Calculations on orthorhombic BiMnO₃ with r2SCAN+U and HSE06 yield a wavenumber of the most intense infrared band of 299 cm^-1, an intensity of the strongest IR band of 716 km/mol, a total infrared intensity of 5710 km/mol and a highest LO frequency of the IR-active modes of 661 cm^-1.